DFT results

We ran DFT (PBEsol) on a V_Ti× center in HfZr2TiN4 in #160 (32-atom supercell, elemental reference states) and found that its defect formation enthalpy ΔHf is 3.5 eV.

We ran DFT (PBE) on TaMoS2Te2 in P-6m2 (remark: doubtful) and found that its D(E) averaged from about 0.4 eV below to about 0.4 eV above EF is 0.484 states/eV per atom.

When TiMo in Cmmm is calculated with SevenNet-0 (machine-learned potential), the V/N is 16 Å3/atom.

Measurements on undoped InS (orthorhombic, Pnnm) find a band gap of 1.9 eV. When a neutral In vacancy in orthorhombic InS in Pnnm (32-atom cell) is calculated with DFT (PBEsol) (remark: doubtful), the computed widest gap in the density of states around EF is 0.542 eV and the computed energy of the lowest unoccupied state relative to the highest occupied state is 0.000 eV.

We ran DFT-LDA on a Li_Cu center in CuS in #131 (substituted fraction x = 1/16) (remark: doubtful: it includes the strain energy of another functional's geometry) and found that its substitution energy E_sub is -1.5 eV.

When a Nb_Sn center in Sr3Sn2O7 in #63 (substituted fraction x = 1/4) is calculated with r2SCAN meta-GGA, the substitution energy E_sub is -2.7 eV.

We ran rev-vdW-DF2 on the (11-20) facet of Cd3S2Se in #156 (thickness t = 6.4 Å) (remark: doubtful: it includes the strain energy of another functional's geometry) and found that its γ_surf is 0.5 J/m².

When a Cl_O center (next to 1 Ge and 2 Sn) in SnGeO4 in #65 (substituted fraction x = 1/16) is calculated with DFT (PBEsol), the computed energy of the lowest unoccupied state relative to the highest occupied state is 0.000 eV.

We ran DFT (PBE) on a Si_Ga center in GaAs in #164 (substituted fraction x = 1/18) and found that its D(E) averaged from about 0.4 eV below to about 0.4 eV above EF is 0.462 states/eV per atom.

When a P_Si center (next to 4 C) in GeSi3C3Sn in #8 (16.7% P doping) is calculated with DFT-LDA, the D(E) averaged from about 0.4 eV below to about 0.4 eV above EF is 0.179 states/eV per atom.

When Ag2F (P-3m1) is measured, a = 2.989 Å (anti-CdI2 type) and the density is 8.57 g/cm³. We ran DFT-LDA on Ag2F in #164 and found that its unit cell dimension a is 2.889 Å, its cell length c is 5.685 Å, its ρ_calc is 9.488 g/cm³, its mean nearest-neighbour (NN) spacing is 2.416 Å and its shortest interatomic contact is 2.416 Å.

We ran DFT (PBEsol) on CsKF2 in P4/mmm and found that its electron band mass is 0.47 m0.

We ran DFT (PBE) on a (110)-oriented film of AuInSn (thickness ≈ 9 Å, Ag substituted for the outermost In) and found that its work function φ is 4.5 eV.

We ran r²SCAN+rVV10 on MoPt2 in #71 and found that its D(E) averaged from about 0.2 eV below to about 0.2 eV above EF is 0.576 states/eV per atom and its average Fermi velocity is 5.662 10⁵ m/s.

When Ba2TiTaO6 in #123 is calculated with DFT (PBEsol), the V/N is 13 Å3/atom.

We ran DFT-LDA on a S_Br center in a sheet of ZrAsBr (substituted fraction x = 1/12) and found that its unit cell dimension a is 3.713 Å, its thickness between the outermost atoms is 3.270 Å, its mean dopant–neighbour distance over the 3 closest atoms is 2.539 Å and its change in the in-plane area per atom is -1.213 %.